Q: What does hybrid DFT (HSE06) give for interstitial F neighboring interstitial F in low quartz (SiO₂) (charge -1, spin 1/2, about C1 symmetry, nucleus: O with 2 Si at 1.66 to 1.85 Å, with the most spin) (remark: this charge is never the stable one; HSE06, which gave the structure, may spread the hole too far; the sign means little, as η is near 1)?
A: The oxygen-17 quadrupole coupling constant (QCC) is -8.35 MHz and the nuclear quadrupole coupling asymmetry η is 0.92.

Task: estimate the r2SCAN+rVV10 result for a C atom (in C5H5; bonded to H and 2 C, and to Co of the surface; one of 5 alike) of reacted MgCp2 (split into C5H5Mg (on Co) and C5H5 (on Co)) on pristine Co(0001) (coverage 1.19 per nm²) (remark: other products may be lower).
Answer: C-H bond distance 1.08 Å, shortest C-C bond distance 1.45 Å, maximum C–C bond length 1.46 Å, r(C_ads–Co_surf) 2.08 Å and height above the topmost non-hydrogen atom of the adsorbate-free surface 2.1 Å

Task: estimate the HSE06 ΔSCF result for a Ga atom (bonded to 6 O at 1.87 to 2.28 Å; 3.1 Å from the defect's centre; at the interface) at an O vacancy (charge 0; 2.8 Å into the amorphous In3GaZn2O8 from the interface) in a stack of amorphous Al₂O₃ film on amorphous In₃GaZn₂O₈ (remark: atoms' shifts narrowly missed their lab check; one small model of the interface; includes a wider rearrangement of the stack; not converged with the cell's size).
Answer: change in the same atom's Ga 2p binding energy on introducing the defect 0.33 eV

Task: estimate the r2SCAN+rVV10 result for SiMe3Cl adsorbed on Si(111), with one H on each top Si atom (coverage 0.87 per nm², intact).
Answer: adsorption-induced deformation energy of the surface 0.00 eV, adsorbate strain energy (distortion/interaction analysis) 0.00 eV, adsorbate-surface interaction energy relative to the deformed fragments -0.27 eV and E_ads,nl (nonlocal dispersion part of the adsorption energy) -0.23 eV

Task: estimate the DFT (PBEsol) result for a step-edge kink (close-packed B step with triangular microfacets) on the (111) facet of Rh (Fm3̄m) (unreconstructed, from the vicinal (13 15 7) surface with kinks 9.3 Å apart and terraces 7.7 Å wide).
Answer: drop in kink creation energy on geometry optimisation 24 meV and excess broken bonds per kink over a straight step (bond length ≤ 3.20 Å) 1

Task: estimate the DFT (PBEsol) result for the band of the bend of GeH bonded to two Ge and Si (mixed with the bend of GeH bonded to Ge and two Si; 2 modes per cell) on Si0.5Ge0.5(100), with OH on each dimer's Si and H on its Ge, on alternate sides of the row (1.2 nm² cell) (remark: one random arrangement of the alloy).
Answer: intensity-weighted ⟨ν̃_harm⟩ 529 cm⁻¹

Q: What does DFT (r2SCAN) give for an O atom (bonded to 3 In and 1 Ga; 3.07 Å from the defect) at interstitial H (charge +1; as a hydroxyl; nearest metals In at 2.4 Å, Ga at 2.6 Å, In at 2.7 Å, In at 2.9 Å and Ga at 3.2 Å) in non-crystalline In-Ga oxide of metal composition In:Ga = 3:1 (remark: such values missed their lab check; a learned potential made the glass)?
A: The ¹⁷O quadrupolar coupling constant C_Q is 1.07 MHz and the asymmetry parameter of the nuclear quadrupole interaction is 0.24.

Task: estimate the HSE06 on r2SCAN+rVV10 geometries result for 2H-WSe2 (P63/mmc) with As on 2.08% of the Se sites (6.7×10²⁰ cm⁻³) (bulk layered crystal, periodic array of neutral dopants, at the undoped r2SCAN+rVV10 lattice, no spin-orbit coupling) (remark: not checked against measurements; the sampled k-points may miss some valleys).
Answer: E_VBM − E_F 0.291 eV and Fermi level position below the conduction band minimum 1.697 eV

Task: estimate the PBE0-D3(BJ)//ωB97X-D3(BJ) result for the gas-phase dissociative ionization e⁻ + Ta(NEt2)3 → Ta(NEt2)2 + NEt2⁺ (rearranged) + 2 e⁻ (remark: not checked against measurements).
Answer: thermochemical onset at 0 K 8.69 eV

Task: estimate the r2SCAN+rVV10 result for a nitrogen adatom on molybdenum (110) (remark: not checked against measurements).
Answer: adsorption energy relative to the free atom (negative = bound) -6.741 eV

Task: estimate the HSE06 on r2SCAN geometries result for an H atom (neighbours Zn at 1.70 Å (which has 3 O), Zn at 1.75 Å (3 O), In at 2.39 Å (5 O); nearest O at 2.67 and 2.76 Å) at interstitial H (charge -1; as H on metal; nearest metals Zn at 1.7 Å, Zn at 1.8 Å, In at 2.4 Å, In at 3.2 Å and Ga at 3.2 Å) in amorphous In-Ga-Zn oxide (In:Ga:Zn = 4:2:3) (remark: such values missed their lab check, which had only other elements; a learned potential made the glass; usually not the lowest form at this charge; includes a lasting rearrangement of the glass).
Answer: NQCC C_Q for ²H 0.051 MHz and asymmetry parameter of the nuclear quadrupole interaction 0.64

Task: estimate the optB88-vdW//rev-vdW-DF2 result for the H-elimination step SiH₃OCH(CH₂N(CH₃)₂)(CH₃)(ad) → SiH₂OCH(CH₂N(CH₃)₂)(CH₃)(ad) + H(ad) on Cu(111) (remark: the same calculation in rev-vdW-DF2 missed its lab check; it probably has a faster way to split; DFT didn't follow the whole path).
Answer: E_TS − E_IS, with the adsorbed reactant as initial state 0.02 eV and transition-state energy referenced to the vapour-phase reactant -0.73 eV

Q: What does scalar-relativistic r2SCAN give for the zirconium–tantalum neutral-atom pair in isolation (lowest electronic state found, spin-unrestricted)?
A: The net unpaired electron count at an internuclear distance of 0.8 Å is 1, the net unpaired electron count at an internuclear distance of 0.9 Å is 1, the net unpaired electron count at an internuclear distance of 1 Å is 1, the net unpaired electron count at an internuclear distance of 1.1 Å is 1, the net unpaired electron count at an internuclear distance of 1.2 Å is 1 and the net unpaired electron count at an internuclear distance of 1.3 Å is 1.

Q: What does PBEsol ΔSCF on r2SCAN+rVV10 geometries give for an F atom (bonded to Si and Ti of the surface) of reacted WF6 (split into F4W (on Si and Ti), F (on Si and Ti) and F (on Ti)) on bare C54-TiSi2(001) (coverage 0.64 per nm²) (remark: its lab check passed, but had no case like this; the thin slab distorts; the surface is metastable, as it has a lower form; other products may be lower)?
A: The F 1s binding energy (referenced to the Fermi level, calibrated to one measured line) is 685.82 eV.

Task: estimate the RPBE result for a threefold-coordinated Si atom with one dangling bond and three N neighbours, near the interface between Si₃N₄ and the polar faces of GaN (1.0 Å into the amorphous Si3N4 from interface 2, the N face, (000-1), of GaN against Si3N4, total charge 0, reaction: Si-H + H′2 → Si-H′ + HH′) (remark: one path at one site in one model; not checked against measurements).
Answer: forward barrier height 1.64 eV, reverse energy barrier 2.36 eV and reaction energy -0.72 eV

Q: What does HSE06 ΔSCF on r2SCAN+rVV10 geometries give for a surface O atom (bonded to H, Ga and In; donating an H bond to O; 2.7 Å below the surface's top heavy atom) of non-crystalline InGaZnO₄ carrying 6.9 OH per nm² of surface (remark: its lab check passed, but had no case like this; one small patch, and a learned potential made the glass; the surface is metastable, as it has a lower form)?
A: The O 1s ionization potential (IP, relative to vacuum, aligned to one experimental line) is 535.99 eV and the oxygen 1s core-electron binding energy shift (ΔCEBE) from the same level in the substrate is 1.46 eV.